Simulation summary

orthorhombic CdNdCsTe3 (No. 63) by r2SCAN meta-GGA => shear modulus 10.6 GPa, Young's modulus of elasticity 26.6 GPa
CaMgZnAs2 (P3m1) by r2SCAN+rVV10 => volume per atom 21.7 Å^3/atom